{"formula": "Be4CsAs3", "sg": "P4/mmm, tetragonal", "xc": "PET-OMAD-S (machine-learned potential)", "E_form [eV/atom]": -0.27}
{"formula": "RhPd2Ni3Ca6", "sg": "Immm, orthorhombic", "xc": "r2SCAN-L", "E_form [eV/atom]": -0.24}
{"formula": "MgCrO4", "sg": "Cmcm", "measured": "MgCrO4 (phase not stated): formation enthalpy -321.1 kcal/mol, or -2.321 eV/atom (298 K)", "xc": "LDA", "remark": "doubtful: it includes the strain energy of another functional's geometry", "E_form [eV/atom]": -2.43}
{"formula": "AuPtTi2", "sg": "P4/mmm, tetragonal", "xc": "optB86b-vdW", "E_form [eV/atom]": -0.63}
{"formula": "SrCd4O5", "sg": "I4/m, tetragonal", "xc": "TPSS", "remark": "doubtful: it includes the strain energy of another functional's geometry", "E_form [eV/atom]": -1.41}
{"formula": "PtRu2Y3", "sg": "P4/mmm, tetragonal", "xc": "LDA", "remark": "doubtful: it includes the strain energy of another functional's geometry", "E_form [eV/atom]": -0.59}
{"formula": "BaPt", "sg": "P63/mmc", "xc": "r2SCAN", "E_form [eV/atom]": -0.90}
{"formula": "Sn4S3SeTe4", "sg": "P3m1, trigonal", "xc": "rVV10", "E_form [eV/atom]": -0.20}
{"formula": "Sn2PtBa", "sg": "R-3m, rhombohedral", "xc": "LDA", "E_form [eV/atom]": -0.78}
{"formula": "BaAs3", "sg": "C2/m, monoclinic", "xc": "r2SCAN+rVV10+SOC", "remark": "doubtful: it includes the strain energy of another functional's geometry", "E_form [eV/atom]": -0.79}
{"formula": "TiPdCuGa", "sg": "F-43m", "xc": "MACE-MPA-0 (machine-learned potential)", "E_form [eV/atom]": -0.46}
{"formula": "ZnMgSrN2", "sg": "I4mm, tetragonal", "xc": "SevenNet-l3i5 (machine-learned potential)", "E_form [eV/atom]": -0.37}